Calculated properties

The (010) surface of YIn2N3 (Immm) (9.7 Å film) was studied in DFT-PBEsol, where its CBM depth below vacuum equals 3.83 eV.